Simulation summary

Sm₃Co₂Ge₄ [C2/m, No. 12] / DFT (r2SCAN) / shear modulus of elasticity 56 GPa / Young's modulus E 139 GPa
Nb₄Co₄Si₇ [I4/mmm, No. 139] / PBEsol+DMFT at 600 K with a fixed double counting / magnetic-ion character at the poorer band edge in DMFT, set to 0 if gapless or if a wide band determines the gap 0.00 %